Computed values

[DFT-r2SCAN] amorphous indium gallium zinc oxide with an atomic ratio of In:Ga:Zn = 1:2:1, O atom (bonded to 2 Ga and 1 Zn at 1.79 to 2.02 Å), sample 8, generated by quenching, no defect introduced (remark: such values missed their lab check; a learned potential made the glass): ¹⁷O quadrupole coupling C_Q (eQV_zz/h) = -5.13 MHz, quadrupolar asymmetry = 0.67
[transition-state theory on HSE06-D3(BJ)//r2SCAN+rVV10 with a ωB97M-V cluster correction] α-cristobalite SiO2(101) with a single-silanol density of 4.9 nm⁻², reaction O-BH2* + H2O → O-BH(OH)* + H2 (co-reactant's ligand exchange; following O-H* + BH3 → O-BH2* + H2; the grafted B is bonded to one O of the surface), lateral cell size 1.63 nm² (remark: r2SCAN+rVV10 missed its lab check on barriers): log10 k for the surface reaction of the adsorbed reactant (k in s⁻¹, 300 °C) = 4.4, log10 k for the surface reaction of the adsorbed reactant (k in s⁻¹, 400 °C) = 5.6